First-principles data

Formula, Case, Theory, Remark, Mean reaction energy between zero coverage and this coverage [eV]
previously bare (111) facet of bixbyite-phase In2O3 on which O atoms at an areal density of 6.8 nm⁻² have each been replaced with 2 Br, "reaction O(surface) + Br2(g) → 2 Br(surface) + 1/2 O2(g), in-plane supercell area: 1.78 nm2", HSE06//r2SCAN+rVV10, "not checked against measurements; a rebuilt layer, which a real surface needn't reach", -0.15